Computed values

When orthorhombic CaAg3Au2 (Imm2) is calculated with HISS+SOC, the D(E) averaged from about 0.4 eV below to about 0.4 eV above EF is 0.287 states/eV per atom and the ΔE_mix vs. F-43m CaAu5 and F-43m CaAg5 is -56.42 meV/atom. We ran PBEsol on monoclinic Pt4Al3Ge (Pm) and found that its D(E) averaged from about 0.4 eV below to about 0.4 eV above EF is 0.345 states/eV per atom and its highest zone-center phonon frequency of the computed cell is 346.7 cm⁻¹. We ran HSEsol on tetragonal ordered Fe4CoSn0.5Si0.5 (I4/mmm) and found that its D(E) averaged from about 0.4 eV below to about 0.4 eV above EF is 0.336 states/eV per atom, its spin polarization near EF is -26.73 % and its largest on-site spin moment is 3.181 Bohr magnetons. When orthorhombic ordered Zr0.25Ti0.75TaSi (Amm2) is calculated with r2SCAN, the D(E) averaged from about 0.4 eV below to about 0.4 eV above EF is 0.535 states/eV per atom and the highest zone-center phonon frequency of the computed cell is 407.4 cm⁻¹. When orthorhombic ordered Zr0.5Ti0.5Ni3 (Cmmm) is calculated with PBEsol, the D(E) averaged from about 0.4 eV below to about 0.4 eV above EF is 0.945 states/eV per atom, the VRH shear modulus G is 81.96 GPa, the VRH Young's modulus is 216.2 GPa, the highest zone-center phonon frequency of the computed cell is 265.7 cm⁻¹, the ΔE_mix vs. I4/mmm TiNi3 and I4/mmm ZrNi3 is 14.39 meV/atom and the Poisson's ratio νH in the Hill approximation is 0.319. When Ru2NiAl3 (P4/mmm) is calculated with WC, the D(E) averaged from about 0.4 eV below to about 0.4 eV above EF is 0.585 states/eV per atom. We ran HSE06 on Au (Fm-3m) and found that its D(E) averaged from about 0.4 eV below to about 0.4 eV above EF is 0.270 states/eV per atom. When monoclinic ZrScRh10 (C2/m) is calculated with LAK, the D(E) averaged from about 0.4 eV below to about 0.4 eV above EF is 1.039 states/eV per atom. When LaZnP (Cmcm) is calculated with PBEsol, the D(E) averaged from about 0.4 eV below to about 0.4 eV above EF is 0.376 states/eV per atom and the highest zone-center phonon frequency of the computed cell is 340.7 cm⁻¹. When tetragonal VAu (P4/mmm) is calculated with PBEsol+SOC, the D(E) averaged from about 0.4 eV below to about 0.4 eV above EF is 1.226 states/eV per atom. We ran SCAN on tetragonal LiScPd2 (P4/mmm) and found that its D(E) averaged from about 0.4 eV below to about 0.4 eV above EF is 0.301 states/eV per atom. When monoclinic SrMgAg2Si2 (C2/m) is calculated with r2SCAN, the D(E) averaged from about 0.4 eV below to about 0.4 eV above EF is 0.380 states/eV per atom. When tetragonal GdY5Ag4Al2 (I4/mmm) is calculated with r2SCAN, the D(E) averaged from about 0.4 eV below to about 0.4 eV above EF is 0.641 states/eV per atom, the spin polarization near EF is 13.11 %, the highest zone-center phonon frequency of the computed cell is 261.9 cm⁻¹, the largest on-site spin moment is 7.256 Bohr magnetons and the ΔE_mix vs. P4/mmm Y3Ag2Al and P4/mmm Gd3Ag2Al is 1.810 meV/atom. We ran HISS on monoclinic La6As2SbBi3 (C2/m) (at 6 GPa) and found that its D(E) averaged from about 0.4 eV below to about 0.4 eV above EF is 0.098 states/eV per atom. We ran r2SCAN on tetragonal CaY2Au3 (P4/mmm) and found that its D(E) averaged from about 0.4 eV below to about 0.4 eV above EF is 0.575 states/eV per atom. When tetragonal CrWMo2Pt8 (I4/mmm) is calculated with PBEsol+SOC, the D(E) averaged from about 0.4 eV below to about 0.4 eV above EF is 0.762 states/eV per atom, the largest on-site spin moment is 1.200 Bohr magnetons and the largest orbital moment magnitude on any atom is 0.040 Bohr magnetons. We ran LDA on trigonal Sc3Ru2Rh (P-3m1) and found that its D(E) averaged from about 0.4 eV below to about 0.4 eV above EF is 0.588 states/eV per atom and its ΔE_mix vs. Pm-3m ScRh and Pm-3m ScRu is -24.67 meV/atom. When Ga4AlInN4SbP (Cm) is calculated with optB86b-vdW, the D(E) averaged from about 0.4 eV below to about 0.4 eV above EF is 0.202 states/eV per atom. When monoclinic Y2ZrZn3 (C2/m) is calculated with BEEF-vdW, the D(E) averaged from about 0.4 eV below to about 0.4 eV above EF is 0.946 states/eV per atom. When monoclinic La6AsP3Se2 (C2) (+0.8% biaxial strain in the (100) plane) is calculated with HSE06, the D(E) averaged from about 0.4 eV below to about 0.4 eV above EF is 0.277 states/eV per atom, the strain-induced change in total energy is 1.386 meV/atom and the half-trace of the in-plane stress tensor (compression negative) is 0.992 GPa. When trigonal ZrNb2WS8 (P3m1) is calculated with PBEsol+SOC, the D(E) averaged from about 0.4 eV below to about 0.4 eV above EF is 0.459 states/eV per atom. We ran r2SCAN on WV3S8 (P-6m2) and found that its D(E) averaged from about 0.4 eV below to about 0.4 eV above EF is 0.206 states/eV per atom, its spin polarization near EF is -53.42 % and its largest on-site spin moment is 0.945 Bohr magnetons. When trigonal ordered PtS0.6SeTe0.4 (P3m1) is calculated with r2SCAN+rVV10, the D(E) averaged from about 0.4 eV below to about 0.4 eV above EF is 0.236 states/eV per atom. When cubic Sc4FeRu3 (Im-3m) is calculated with HSE06, the D(E) averaged from about 0.4 eV below to about 0.4 eV above EF is 0.365 states/eV per atom, the spin polarization near EF is 7.46 % and the largest on-site spin moment is 3.410 Bohr magnetons. We ran optB88-vdW on monoclinic Pt8PdAu3 (C2/m) and found that its D(E) averaged from about 0.4 eV below to about 0.4 eV above EF is 1.209 states/eV per atom. When NbW3Se7Te (P3m1) is calculated with r2SCAN+D3(BJ), the D(E) averaged from about 0.4 eV below to about 0.4 eV above EF is 0.254 states/eV per atom. When Nb5Zn (Cmmm) is calculated with HSE06, the D(E) averaged from about 0.4 eV below to about 0.4 eV above EF is 0.817 states/eV per atom and the highest zone-center phonon frequency of the computed cell is 236.4 cm⁻¹. When monoclinic Ti6C5 (C2/m) is calculated with PBEsol, the D(E) averaged from about 0.4 eV below to about 0.4 eV above EF is 0.302 states/eV per atom, the VRH shear modulus G is 172.5 GPa, the VRH Young's modulus is 410.1 GPa, the Poisson's ratio νH in the Hill approximation is 0.189, the speed of sound (longitudinal, polycrystalline) is 9.640 km/s and the S-wave velocity of the polycrystalline material is 5.972 km/s. We ran HSE06 on monoclinic Ti3VCr2N6 (C2/m) and found that its D(E) averaged from about 0.4 eV below to about 0.4 eV above EF is 0.167 states/eV per atom, its spin polarization near EF is -81.62 % and its largest on-site spin moment is 2.510 Bohr magnetons. We ran SOGGA on hexagonal cobalt monotelluride (P63/mmc) and found that its D(E) averaged from about 0.4 eV below to about 0.4 eV above EF is 0.819 states/eV per atom. We ran PBEsol on RuIr3 (Fmmm) and found that its D(E) averaged from about 0.4 eV below to about 0.4 eV above EF is 0.922 states/eV per atom. When tetragonal TaAl2 (P4/mmm) is calculated with r2SCAN+SOC, the D(E) averaged from about 0.4 eV below to about 0.4 eV above EF is 0.572 states/eV per atom.